Simulation summary

Within HISS, H_O (one H on an O site) in amorphous In-Ga-Zn oxide with In:Ga:Zn = 3:2:1 (mean over sites, EF = E_CBM, vs. ½O2 and ½H2) (remark: a learned potential made the glass; not checked against measurements; some of its traps are shallow in r2SCAN, and may ionise in a larger cell) is found to have a defect formation energy E^f[X^q] for q = -1 of 4.61 eV.

Within optB88-vdW//rev-vdW-DF2, surface-bound SiH2F on silicon-terminated C54-TiSi2(111) (remark: the same calculation in rev-vdW-DF2 missed its lab check) is found to have a formation energy E_f with respect to gaseous HF, SiH4 and H2 of -1.54 eV.

Within RPBE//rev-vdW-DF2, Mo(CO)4(ads) on Mo(111) (remark: the same calculation in rev-vdW-DF2 missed its lab check) is found to have a formation energy (reference phases: Mo(s), CH4(g), H2O(g), H2(g)) of 5.55 eV.

Within optB88-vdW//rev-vdW-DF2, cyclic C(CH3)CH2CH2CH2CH2 adsorbed on the Rh(111) surface (remark: the same calculation in rev-vdW-DF2 missed its lab check; some starts fell apart, so it may be short-lived) is found to have a formation energy relative to CH4(g) and H2(g) of 3.80 eV.